cubic Mo5 Ta3 (Im-3m); r2SCAN+rVV10 (remark: doubtful: it includes the strain energy of another functional's geometry); ΔE$_{mix}$ vs. Im-3m Mo and Im-3m Ta -168.1 meV atom⁻¹
TaMo (Pm-3m); DFT-LDA (remark: doubtful: it includes the strain energy of another functional's geometry); ΔE$_{mix}$ vs. Im-3m Mo and Im-3m Ta -199.2 meV atom⁻¹